Calculated properties

rhombohedral WTa₃B₃ (space group #160) / MS1 / density of states within about 0.2 eV of the Fermi level 0.418 states/eV per atom
monoclinic InGeSb (space group #8) / r2SCAN / volume 24.9 Å³ per atom
trigonal IrTeBr (space group #156) / rev-vdW-DF2 / lowest optical phonon at the zone centre (negative if imaginary) 114.7 cm⁻¹
orthorhombic Mg₆La₂SiGe (space group #38) / r2SCAN / formation energy -0.36 eV per atom